| formula | space group | system | method | result |
|---|---|---|---|---|
| Li2BaGeO4 | I-42m | (100) surface, 13.4 Å film | rVV10 | calculated band gap Eg 2.78 eV |
| Co6SiGe2 | P-62m | point defect Sb_Ge, 1 of 6 replaced | r²SCAN | lattice constant a 6.620 Å; unit cell dimension c 2.759 Å; avg. dopant–NN distance (11 neighbors) 2.606 Å; relative change in mean atomic volume 2.432 % |
| SrMoF6 | P312 | point defect Y_Sr, 1 of 6 replaced | PBEsol | net spin magnetic moment per cell 13 μB; highest spin magnetic moment among all atomic sites 1.316 μB |
| ZnIn4P4S | R3m | - | PBEsol | electron effective mass 0.06 m_e |